Computed values

Rh5Co (space group P-3m1) by MACE-MPA-0 (machine-learned potential) => lowest optical phonon at the zone centre (negative if imaginary) 72.23 cm⁻¹
ordered Cd0.625Hg0.375Se0.75Te0.25 (space group R3m, no. 160), +1.5% uniaxial deformation along [1-100] by r2SCAN (remark: doubtful: the k-mesh, or the interpolation on it, may be too coarse) => shortest distance from Te to its first shell of neighbours 2.788 Å